Calculated properties

* Fe₆Co [C2/m, #12], under biaxial strain of -0.8% in the (001) plane: DFT-PBE longest center-to-vertex distance in the Fe coordination polyhedron 2.480 Å, lattice strain Δd/d0 of the (001) planes 0.615 %
* FeTaO₂Se₂ [P2/m, #10], +0.75% [001] uniaxial strain: DFT-PBEsol longest center-to-vertex distance in the Fe coordination polyhedron 2.140 Å, mean transverse normal strain -0.239 %
* iron metagermanate [C2/c, #15], under biaxial strain of -1.5% in the (001) plane: DFT-PBE longest center-to-vertex distance in the Fe coordination polyhedron 2.202 Å
* RuFe [Cm, #8], under biaxial strain of +0.5% in the (001) plane: DFT-PBEsol (remark: doubtful) longest center-to-vertex distance in the Fe coordination polyhedron 2.633 Å, lattice strain Δd/d0 of the (001) planes -0.411 %
* Fe2CoPd [Cmmm]: DFT-PBEsol longest center-to-vertex distance in the Fe coordination polyhedron 2.763 Å
* orthorhombic iron monoselenide [Cmme, #67], under biaxial strain of +1.5% in the (001) plane: rVV10 longest center-to-vertex distance in the Fe coordination polyhedron 2.685 Å, lattice strain Δd/d0 of the (001) planes -1.131 %
* Fe₅Co₃PtNi [Amm2, #38], under biaxial strain of -2% in the (001) plane: DFT-PBEsol longest center-to-vertex distance in the Fe coordination polyhedron 2.627 Å, lattice strain Δd/d0 of the (001) planes 3.072 %
* CoFe₂ [Fmmm, #69]: DFT-PBE longest center-to-vertex distance in the Fe coordination polyhedron 2.480 Å